compound	symmetry	system	functional	remark	result
Mo3Cr4	I4/mmm	(110) surface, 8.4 Å film	DFT (PBEsol)	-	E_surf 3.11 J m-2
NbRuIr2	P4/mmm	neutral V(Ir), calculated in a cell of 32 atoms	DFT-LDA	-	DOS near E_F (about ±0.4 eV) 0.771 states/eV per atom
YZrZn	Cmcm	neutral V(Zn), pure-element reservoirs, 36-atom supercell	DFT (PBEsol)	-	formation enthalpy 1.38 eV
NiAu	P4/nmm	-	PBEsol+SOC	-	DOS near E_F (about ±0.2 eV) 1.060 states/eV per atom; max. abs. orbital moment on a single atom 0.044 Bohr magnetons
β-plumbic oxide	P4_2/mnm	C(O), 12.5% C doping	DFT (r2SCAN)	-	a 5.072 Å; c-axis lattice parameter 3.443 Å; mean dopant-site bond length (CN = 3) 2.287 Å; relative change in volume per atom 4.662 %
Co2AlSi2	P-3m1	Ru(Al), substituted fraction x = 1/6	DFT (r2SCAN)	-	DOS near E_F (about ±0.4 eV) 0.350 states/eV per atom; spin polarisation near the Fermi level -7.32 %; net magnetic moment of the simulation cell (spin only) 3.18 Bohr magnetons; highest spin moment of any atom 1.464 Bohr magnetons
(110) Ti3Ru2Au surface	P4/mmm	8.6 Å thick	vdW-DF2	-	electron work function 4.71 eV
Mg2Cd5STe6	Cm	-	HSEsol	-	theoretical largest energy gap near the Fermi level 1.700 eV; theoretical energy of the lowest unoccupied state relative to the highest occupied state 1.700 eV
ordered In0.2Ga0.8N	Cm	neutral V(Ga) (site 3 of 4), pure-element reservoirs, 30-atom supercell	MACE-MPA-0 (machine-learned potential)	-	formation enthalpy 6.32 eV
Zr6AlAs2	P-62m	-	DFT (r2SCAN)	-	DOS near E_F (about ±0.4 eV) 0.445 states/eV per atom; Hill shear modulus 67.56 GPa; modulus of elasticity (Hill average) 171.5 GPa; elastic constant C11 219.7 GPa; elastic constant C12 89.53 GPa; elastic constant C13 82.33 GPa
TaTiMoPt	I4/mmm	-	DFT (PBEsol)	-	average volume per atom 15.9 Å3/atom
(001) ScTi3 surface	Pmmn	15.7 Å thick	DFT (r2SCAN)	-	theoretical energy gap 0.00 eV
TiS2 (titanium disulphide)	-	Ta(Ti) in a sheet, 6.25% Ta doping	DFT (r2SCAN)	-	DOS near E_F (about ±0.4 eV) 0.307 states/eV per atom
(100) HfPt7 surface	I4/mmm	5.9 Å thick	DFT (r2SCAN)	-	electron work function 5.25 eV
HfZrNbS6	P312	nanosheet, 1L	optB86b-vdW	doubtful: it includes the strain energy of another functional's geometry	formation energy per atom -1.43 eV/atom
Sc2MnPt9	P4/mmm	neutral O(i), calculated in a cell of 24 atoms	hybrid DFT (HSE06)	-	net magnetic moment of the simulation cell (spin only) 11.24 Bohr magnetons; highest spin moment of any atom 4.303 Bohr magnetons
pyrite iridium(IV) oxide	-	-	BLYP	-	DOS near E_F (about ±0.4 eV) 0.624 states/eV per atom
GaAlSb2	C222	Se substituting for Sb, 1 in 16	optPBE-vdW	doubtful: the cells may differ in a second way, such as a distortion that only some of them made, so their differences needn't come from the stated change	DOS near E_F (about ±0.4 eV) 0.383 states/eV per atom
KNaTl2O2	Cm	Pb substituting for Tl (site 1 of 2), 1 in 12	hybrid DFT (HSE06)	doubtful: it includes the strain energy of another functional's geometry	energy of substitution 0.41 eV
Mg3Ir2ZnSi2	P3m1	neutral Mg(Ir) (site 2 of 2), pure-element reservoirs, 32-atom supercell	DFT (PBEsol)	-	formation enthalpy 3.49 eV
Nb5Si3 (pentaniobium trisilicide)	Fmmm	Ta(Nb) (11-fold site), substituted fraction x = 1/20	DFT (PBEsol)	-	DOS near E_F (about ±0.4 eV) 0.422 states/eV per atom
In2S (diindium sulfide)	R-3m	Pb(In) (3-fold site), substituted fraction x = 1/16	DFT-LDA	doubtful: it includes the strain energy of another functional's geometry	energy of substitution 0.51 eV
ZrAuZn2	-	(110) slab, ca. 9 Å thick, outermost zinc exchanged for cadmium	DFT (r2SCAN)	-	DOS near E_F (about ±0.2 eV) 0.468 states/eV per atom
FrNa2P	Pmmn	neutral Na interstitial, 32-atom cell	DFT (r2SCAN)	-	theoretical energy of the lowest unoccupied state relative to the highest occupied state 0.000 eV